First-principles data

TASK run on Hf_Mo near the a-HfO2/monolayer MoS2 interface, 3.0 Å from interface 2 on the monolayer MoS2 side, 6-fold S-coordinated site (remark: one site in one model; shallow levels aren't counted; a broken-symmetry spin state) finished: energetically favored charge state with E_F at the top of the valence band of monolayer MoS2 = 1 e, stable charge state with the Fermi level at the conduction band minimum of monolayer MoS2 = -2 e
DD-r²SCAN run on wurtzite GaN (space group P63mc), F_{i}–Li_{Ga}, total spin moment of 1 μB in the -2 charge state and 0 μB in the -3 charge state (remark: the pair isn't bound at some charges) finished: charge-state transition level (-2/-3) referenced to the VBM = 2.63 eV, charge-state transition level (-2/-3) under the CBM = 1.06 eV
HISS run on wurtzite BeO (space group P63mc), B on Be's site, net spin 1 μB at charge -2 and 0 μB at charge -3, in a metastable form at charge -2 (remark: one charge is never the lowest (negative U); one vibration describes it poorly; such values missed their lab check) finished: Huang–Rhys factor on the q = -2 potential energy surface, starting from the q = -3 structure = 36, effective phonon energy ħΩ in charge state -2, along the -2/-3 configuration coordinate = 67 meV, Huang–Rhys factor on the q = -3 potential energy surface, starting from the q = -2 structure = 33, effective phonon energy ħΩ in charge state -3, along the -2/-3 configuration coordinate = 73 meV, PL FWHM (0 K, hole capture, initial charge -3) = 0.74 eV
r²SCAN+rVV10 run on bilayer of α-In2Se3-type Al2Te3 (fourfold side down) on α-In2Se3-type Al2Te3 (fourfold side up) in AcBbA CbBaC stacking, stacking sequence read from the bottom up, capital letters denote anions (remark: not checked against measurements) finished: VB maximum at 0.26 of the Γ-to-M segment (upper vacuum level set to zero) = -5.853 eV, projected weight of the highest-energy valence band state on layer 1 from the bottom = 50 %, projected weight of the highest-energy valence band state on layer 2 from the bottom = 50 %, vacuum-aligned CBM (top-side vacuum, 0.91 of the way from Γ to M) = -4.795 eV, projected weight of the lowest-energy conduction band state on layer 1 from the bottom = 50 %, projected weight of the lowest-energy conduction band state on layer 2 from the bottom = 50 %
r²SCAN+rVV10 run on short-circuited SrNbO3/KNbO3/SrNbO3 (001) capacitor with a tetragonal P4mm film and SrO-terminated electrodes, 17 cation planes thick, ending in NbO2, cubic perovskite SrNbO3 strained to fit the film, started as one domain, polarity named as it started, planes counted from the interface that the polarization points away from (remark: not checked against measurements; the film split into two opposed domains, so its polarization and field are only means) finished: DOS at the Fermi level in cation layer 13 = 0.79 per eV per cation, DOS at the Fermi level in cation layer 14 = 0.0098 per eV per cation, DOS at the Fermi level in cation layer 15 = 0.72 per eV per cation, DOS at the Fermi level in cation layer 16 = 0.0076 per eV per cation, DOS at the Fermi level in cation layer 17 = 0.30 per eV per cation
r²SCAN+rVV10//rev-vdW-DF2 run on reaction 21/2 [AlH(CH3)2]2(g) + 9/4 [CuCl]4(g) → Cu9Al4(s) + 8 Al(CH3)3(g) + 9 Al(CH3)2Cl(g) + 21/2 H2(g) (remark: this method missed its lab check, putting depositions too far uphill) finished: electronic energy change of the reaction, ΔE = -8.37 eV, reaction free energy ΔG(T = 200 °C, p_i = 1 bar for each gas) = -18.92 eV, reaction free energy ΔG(T = 300 °C, p_i = 1 bar for each gas) = -20.95 eV, reaction free energy ΔG(T = 400 °C, p_i = 1 bar for each gas) = -22.97 eV
r²SCAN+rVV10//rev-vdW-DF2 run on reaction Si2H6* → 2 SiH3* on Si-terminated CoSi2(111) precovered with 1.3 iPr-amd per nm², 1.49 nm² cell, iPr-amd: N,N'-diisopropylacetamidinate (remark: the same calculation in rev-vdW-DF2 missed its lab check on clean surfaces' barriers; the clean surface's cell may differ in width) finished: E_TS(covered) − E_TS(clean), both relative to the gas phase = 0.23 eV
RPBE on rescaled r²SCAN geometries run on Ta4N5 (space group I4/m), F bound to the Ta vacancy (remark: not checked against measurements) finished: log10 of the vacancy-to-host-atom ratio at which half of the fluorine is trapped at 100 °C = -15.1, log10 of the vacancy-to-host-atom ratio at which half of the fluorine is trapped at 400 °C = -8.5, log10 of the vacancy-to-host-atom ratio at which half of the fluorine is trapped at 800 °C = -5.4
HSE06 ΔSCF on r²SCAN+rVV10 geometries run on clean m-ZrO2(-111), surface Zr atom (bonded to 6 O and H; 0.9 Å below the adsorbate-free surface's top heavy atom) beside intact adsorbed SiH2(NEt2)2, adsorbed at a surface density of 0.75 × 10¹⁴ per cm² (remark: its lab check passed, but had no case like this; its calibration, in a metal, may not carry over; less sure for a transition metal in a compound) finished: Zr 3d5/2 core ionization energy (relative to the vacuum level of the surface with no adsorbate, calibrated using one experimental peak) = 186.44 eV
ωB97X-D3(BJ) run on Si(CH3)4 + CH3OH → Si(CH3)3(OCH3) + CH4 (gas-phase protonolysis) finished: change in entropy from reactants to products at 298 K and 1 bar = -1.9 J/(mol K), ΔZPVE from reactants to products = -2.2 kJ mol⁻¹
r²SCAN-D4//ωB97X-D3(BJ) run on the gas-phase silylation Hf(N(CH3)2)4 + SiH2Cl2 → Hf(N(CH3)2)3(SiHCl2) + HN(CH3)2 (remark: not checked against measurements; part of the path wasn't followed, so the barrier may be higher) finished: enthalpy of the singlet transition state for step 1 of 2 relative to the separated reactants at 298 K = 52.5 kJ mol⁻¹
r²SCAN run on V_Ga near the SiO2/GaN(1-100) interface, GaN side of interface 2, d = 0.6 Å, NN = 3 N + 1 O (remark: one site in one model; a metastable level in HSE06; a nearby site is lower; a lower state of another sort isn't counted; includes a wider rearrangement of the stack; not converged with the cell's size; the same calculation in HSE06 missed its lab check) finished: energy of the -1/-2 transition level relative to the valence-band edge of GaN = 2.16 eV
PBEsol on rescaled r²SCAN geometries run on TaC (space group Fm-3m), I bound to the Ta vacancy, I adjacent to 6 C (remark: not checked against measurements; the small cell strains the interstitial, raising its energy) finished: binding energy E_b between the vacancy and the I interstitial (zero-point vibrations omitted, positive if binding is favourable) = 8.57 eV, trapping energy of interstitial iodine at the vacancy (positive if trapping is favourable, including r2SCAN zero-point energy) = 8.58 eV
HSE06 on r²SCAN geometries run on amorphous oxide of In and Zn in the atomic ratio 2:1, In atom (bonded to 4 O and 1 H; to 5 O without the defect; 2.15 Å from the defect) at an O vacancy holding one H (charge +1; as H on metal; the missing O was bonded to 4 In and 1 Zn; nearest metals Zn at 2.1 Å, In at 2.3 Å, In at 2.3 Å, In at 2.5 Å and In at 2.7 Å) (remark: such values missed their lab check, which had only other elements; a learned potential made the glass) finished: indium-115 quadrupolar coupling C_Q = -267 MHz
transition-state theory on ωB97M-V//r²SCAN+rVV10 with a CCSD(T) cluster correction run on hydroxylated low-cristobalite SiO2(101) with 4.9 non-geminal silanols per nm², etch step (*NH)3SiF + HF(g) + HF(g) → (*NH)2SiF2 + *NH2 + HF(g) (HF breaking the Si-N back bond, with a second HF as the proton's relay; NH in place of three of the site's O neighbours), simulation cell with a 1.63 nm² cross-section parallel to the surface (remark: r2SCAN+rVV10 missed its lab check on barriers; a higher saddle may lie on the way; the saddle covers only a later part of the step) finished: lg(k/s⁻¹) at 25 °C, reactant already adsorbed = 4.6, lg(k/s⁻¹) at 250 °C, reactant already adsorbed = 8.0, lg(k/s⁻¹) at 600 °C, reactant already adsorbed = 9.8
HSE06 on r²SCAN geometries run on amorphous oxide of In and Zn in the atomic ratio 1:3, O atom (of a hydroxyl; neighbours Zn at 1.92 Å (which has 4 O), Zn at 2.13 Å (4 O); H at 0.967 Å; 0.97 Å from the defect) at interstitial H (charge -1; as a hydroxyl; nearest metals Zn at 2.5 Å, Zn at 2.6 Å, Zn at 2.7 Å, Zn at 2.7 Å and In at 2.9 Å) (remark: such values missed their lab check; a learned potential made the glass; it may ionize in a larger cell; metals trap two of the electrons, and in HSE06 such forms are almost never as stable as charge +1; includes a lasting rearrangement of the glass) finished: ¹⁷O C_Q = -6.51 MHz, electric-field-gradient (EFG) asymmetry η = 0.82
r²SCAN run on corundum (Al2O3), N_{O}–Ga_{Al}, charge -1, C1 symmetry, local vibrational mode: the only one (remark: its lab check passed, but had no case like this) finished: vibrational frequency in the harmonic approximation = 948 cm⁻¹, harmonic wavenumber after ¹⁴N → ¹⁵N isotopic substitution at the defect N atom = 924 cm⁻¹
HSE06 run on ferroelectric SrBi2Ta2O9, Pt_{Ta} defect, Δμ_i = 0 for all elements, relative to the elemental phases (remark: a hybrid suits this metal reservoir poorly; not checked against measurements) finished: formation energy for E_F in the middle of the band gap = 9.41 eV, thermodynamically stable charge state at E_F = E_VBM + E_g/2 = -1 e, formation energy in the +4 charge state with the Fermi level at the valence band maximum = 8.13 eV, formation energy in the +1 charge state with the Fermi level at the valence band maximum = 9.59 eV, formation energy in the 0 charge state with the Fermi level at the valence band maximum = 10.29 eV, formation energy in the -1 charge state with the Fermi level at the valence band maximum = 11.29 eV
RPBE run on ZrN (space group Fm-3m), pure shear stress on the (110) plane in the [001] direction finished: true (Cauchy) shear stress when sheared by 1.4% = 1.62 GPa, true (Cauchy) shear stress when sheared by 3.5% = 4.08 GPa, true (Cauchy) shear stress when sheared by 7% = 8.31 GPa, true (Cauchy) shear stress when sheared by 10.5% = 12.9 GPa, true (Cauchy) shear stress when sheared by 14% = 17.7 GPa, true (Cauchy) shear stress when sheared by 17.5% = 22.5 GPa
harmonic transition-state theory on RPBE//rev-vdW-DF2 run on MoO2Br2* → MoO2Br* + Br* on Mo(321) already carrying 10.8 × 10¹⁴ O adatoms/cm², 1.11 nm² of surface per periodic cell (remark: the layer rearranges into a higher form than its reference, and a lower one may exist; may be too fast, as any rise to the separated fragments isn't counted) finished: base-10 logarithm of the forward reaction rate constant in s⁻¹ at 200 °C = 8.7, base-10 logarithm of the forward reaction rate constant in s⁻¹ at 300 °C = 9.4, base-10 logarithm of the forward reaction rate constant in s⁻¹ at 400 °C = 9.9, log10 of the reactive sticking coefficient at 300 °C, neglecting site blocking by the layer = -1.0
LAK on r²SCAN geometries run on SiGe (F-43m) with S on 3.12% of the Ge sites (7.3×10²⁰ cm⁻³), ordered alloy, periodic array of neutral dopants, at the undoped r2SCAN lattice, site symmetry -43m, no spin-orbit coupling (remark: not checked against measurements; another form is close in energy, and other methods may prefer it; its carriers are neither clearly free nor bound) finished: theoretical centre of gravity of the impurity band in the band gap above the top of the valence band = 1.01 eV, theoretical energy of the in-gap impurity band bottom with respect to the valence band edge = 0.57 eV, theoretical E_top − E_VBM for the impurity band in the gap = 1.17 eV, occupancy of the in-gap impurity band = 95 %, proportion of the impurity-induced gap states residing on sulfur = 15 %, degree of localisation of the in-gap impurity band on the atoms neighbouring S = 38 %
B3LYP-D4/C-PCM run on intermediate in the aqueous oxidation of the Si-Si bond of SiF-Si at a corner of a ten-atom cage cut from silicon and capped with H, as on a (111) face (a cluster model of silicon) by H2O2 with HF, 3 further explicit waters, etchant at 1 mol/L, its parts already together, multistep oxidation; at this point: adduct (remark: a structure keeps a stray imaginary mode) finished: interatomic distance r(Si-Si) for the bond to the departing group = 2.486 angstrom, new Si–O bond length = 1.768 angstrom, bond angle between the newly attached and departing groups = 77 °
r²SCAN run on In-Ga-Zn oxide (amorphous, 2:3:1 metal atomic ratio), O atom (bonded to 1 In and 2 Ga at 1.84 to 2.15 Å) (the higher in coupling of 2 such), undefected host, quenched structure no. 7 (remark: such values missed their lab check; a learned potential made the glass) finished: ¹⁷O C_Q = 4.59 MHz, electric-field-gradient (EFG) asymmetry η = 0.56
harmonic transition-state theory on optB88-vdW//rev-vdW-DF2 run on SiH3N(CH3)2* → SiH2N(CH3)2* + H* step on PtSi(011) with Si termination, axes b < a < c, and 5.1 F per nm² preadsorbed, 1.58 nm² of surface per periodic cell (remark: the same calculation in rev-vdW-DF2 missed its lab check on clean surfaces' barriers; the surface itself rearranges; the layer rearranges into a higher form than its reference, and a lower one may exist; DFT didn't follow the whole path; may be too fast, as any rise to the separated fragments isn't counted) finished: base-10 logarithm of the forward reaction rate constant in s⁻¹ at 200 °C = 7.1, base-10 logarithm of the forward reaction rate constant in s⁻¹ at 300 °C = 7.9, base-10 logarithm of the forward reaction rate constant in s⁻¹ at 400 °C = 8.4